La5FeAg2, (010) film, about 12 Å thick (on the ordered crystal's own axes), with Ce for the outermost La | HSE12s | density of states within about 0.2 eV of the Fermi energy: 0.861 states/eV per atom
titanium rhodium phosphide TiRhP (space group #157), neutral antisite titanium on the rhodium sublattice (TiRh), pure-element reservoirs, 27-atom supercell | DFT (PBEsol) | ΔEf: 0.2 eV
In7AlP2Sb6 (space group #6), tin atom occupying a phosphorus lattice site (SnP) (next to 4 In), 1 in every 4 substituted | r2SCAN meta-GGA | energy of substitution: 0.8 eV
cesium rhenium chloride CsReCl6 (space group #148), (11-20) facet, 4.7-Å-thick slab | HSE06 hybrid DFT | highest spin magnetic moment among all atomic sites: 1.383 μB